## out-diffusion of silicon at the (111) face of iridium, 1.7 Si/nm², subsurface (2.15–4.3 Å) → surface, most stable sites
BEEF-vdW on rescaled rev-vdW-DF2 geometries results
remark: not checked against measurements; metastable, as a structure with a displaced host atom lies over 1 eV lower; the saddle leads to a state with a displaced host atom; not the effective barrier, as the route passes a lower minimum that would trap the atom
energy of the saddle point relative to the starting site, without zero-point energy: 0.04 eV

## inward transport of F at the Si-terminated hexagonal MoSi2(10-11) surface, fluorine at 1.4 atoms per nm², moving from its lowest energy minimum at depths up to 2.15 Å to its lowest at depths of 2.15 to 4.3 Å
RPBE on rescaled rev-vdW-DF2 geometries results
remark: not checked against measurements; the saddle leads to a state with a displaced host atom; not the effective barrier, as the route passes a lower minimum that would trap the atom
energy of the saddle point relative to the starting site, without zero-point energy: 0.67 eV

## fluorine ingress at the Co/Si-terminated (110) face of CoSi2, fluorine at 1.2 atoms per nm², moving from its lowest energy minimum at depths up to 2.15 Å to its lowest at depths of 2.15 to 4.3 Å
BEEF-vdW on rescaled rev-vdW-DF2 geometries results
remark: not checked against measurements; not the effective barrier, as the route passes a lower minimum that would trap the atom
energy of the saddle point relative to the starting site, without zero-point energy: 0.20 eV